DFT results

BaRhInSn2 (I4mm) / r²SCAN, from the optical spectrum / plasma energy of the free electrons 4.08 eV
KZnH3 (R3m, No. 160) / PBEsol, on the structure from r²SCAN, of the electrons alone, at long wavelengths / refractive index in PBEsol 1.857 / birefringence in PBEsol 0.108
RbTlSb2Te4 (R-3m, No. 166) / r²SCAN+rVV10 / lowest optical vibration 29 cm⁻¹ / highest vibration at Γ, with the longitudinal shift 162 cm⁻¹
Ag3O (P-31m, No. 162) / r²SCAN, from the Fermi surface / mean plasma frequency 1.75 eV